Crystal & Space group & Theory & E$_{mix}$ (ref. Rb$_4$KNaAs$_2$ and Cs$_4$KNaAs$_2$, both P$\bar{6}$m2) [meV/atom] \\
\hline
As2 Cs2 K1 Na1 Rb2 & P3m1, no. 156 & hybrid DFT (HSE06) & 5.864 \\
As2 Cs1 K1 Na1 Rb3 & P3m1, no. 156 & DFT (r2SCAN) & 3.623 \\